Simulation summary

TlCrSe2 [R-3m] by r²SCAN → net magnetisation per magnetic atom with non-collinear spins allowed 3.01 Bohr magnetons
TlMnRhSe3 [Cmcm] by r²SCAN → net magnetisation per magnetic atom with non-collinear spins allowed 0.00 Bohr magnetons